## MnFeCo<sub>6</sub> intermetallic (No. 38), (211) slab
r2SCAN results
surface energy: 2.6 J/m2

## kesterite AgCuZnSnSe<sub>4</sub>, (100) slab
r2SCAN results
surface energy: 0.6 J/m2

## magnesium titanium nitride (MgTi<sub>3</sub>N<sub>4</sub>) (No. 65), (201) slab
r2SCAN results
surface energy: 1.4 J/m2

## CoPdSn<sub>4</sub> intermetallic (No. 123), (100) slab
r2SCAN results
surface energy: 0.8 J/m2

## uranium cobalt silicide (U<sub>2</sub>Co<sub>3</sub>Si) (No. 194), (11-23) slab
r2SCAN results
surface energy: 2.3 J/m2

## strontium zinc antimonide (SrZn<sub>2</sub>Sb<sub>2</sub>) (No. 164), (10-13) slab
r²SCAN+rVV10 results
surface energy: 0.6 J/m2

## Cu2ZnSiTe2S2 (C2), (30-1) surface
r²SCAN+rVV10 results
surface energy: 0.6 J/m2

## CsAu<sub>2</sub>Sn<sub>2</sub> intermetallic (No. 139), (001) slab
r2SCAN results
remark: perhaps lowered by a distortion
surface energy: 0.3 J/m2

## karrooite (MgTi<sub>2</sub>O<sub>5</sub>), (011) slab
r2SCAN results
surface energy: 1.1 J/m2

## lambda-LaBO<sub>3</sub>, (101) slab
r2SCAN results
surface energy: 0.8 J/m2

## RaSc(BO<sub>3</sub>)F<sub>2</sub> (No. 190), (10-10) slab
r2SCAN results
remark: perhaps lowered by a distortion
surface energy: 0.9 J/m2

## ScNi<sub>4</sub>In intermetallic (No. 216), (210) slab, no spin
r2SCAN results
surface energy: 2.0 J/m2

## WC-type HfS (P-6m2), (10-12) surface
r²SCAN+rVV10 results
surface energy: 2.0 J/m2

## Ag2CdGeS4 (Pmn21), (120) surface
r2SCAN results
remark: perhaps lowered by a distortion
surface energy: 0.2 J/m2

## Cs3AuO (P63/mmc), (11-20) surface
r²SCAN+rVV10 results
surface energy: 0.2 J/m2

## Ti<sub>2</sub>WPd intermetallic (No. 123), (001) slab
r2SCAN results
surface energy: 1.9 J/m2

## η2-CuAl, (010) slab
r2SCAN results
surface energy: 1.4 J/m2

## Ti4Cu2O (Fd-3m), (100) surface
r2SCAN results
surface energy: 2.2 J/m2

## gold tin sulfide (Au<sub>8</sub>SnS<sub>6</sub>) (No. 33), (013) slab
r2SCAN results
surface energy: 0.3 J/m2

## lanthanum zinc telluride (La<sub>4</sub>ZnTe<sub>3</sub>) (No. 65), (010) slab
r2SCAN results
surface energy: 0.5 J/m2

## double perovskite Ba<sub>2</sub>NiMoO<sub>6</sub> (No. 225), (331) slab
r²SCAN+U results
remark: may be polar
surface energy: 1.2 J/m2

## strontium osmium tantalum oxide (Sr<sub>2</sub>OsTaO<sub>6</sub>) (No. 12), (111) slab
r2SCAN results
surface energy: 1.4 J/m2

## praseodymium tantalum oxide (PrTa<sub>3</sub>O<sub>9</sub>) (No. 11), (10-2) slab
r2SCAN results
surface energy: 0.9 J/m2

## Ba<sub>3</sub>Sn<sub>2</sub> intermetallic (No. 127), (100) slab
r²SCAN+rVV10 results
surface energy: 0.6 J/m2

## nickel rhodium boride (NiRhB) (No. 62), (001) slab, no spin
r2SCAN results
surface energy: 2.2 J/m2

## Ag<sub>2</sub>CdSnSe<sub>3</sub>S (No. 8), (001) slab
r²SCAN+rVV10 results
surface energy: 0.3 J/m2

## Dy3TlS (Pnma), (203) surface
r²SCAN+rVV10 results
surface energy: 1.3 J/m2

## zinc indium sulfide (Zn<sub>5</sub>In<sub>2</sub>S<sub>8</sub>) (No. 3), (101) slab
r2SCAN results
surface energy: 0.6 J/m2

## tetragonal PtO, (110) slab
r2SCAN results
surface energy: 1.4 J/m2

## calcium silver oxide (CaAg<sub>2</sub>O<sub>4</sub>) (No. 88), (101) slab
r²SCAN+rVV10 results
remark: may be polar
surface energy: 1.7 J/m2

## InSnS3 (P-31m), (10-12) surface
r²SCAN+rVV10 results
surface energy: 0.2 J/m2

## ZrSnS3 (Pnma), (101) surface
r²SCAN+rVV10 results
surface energy: 0.3 J/m2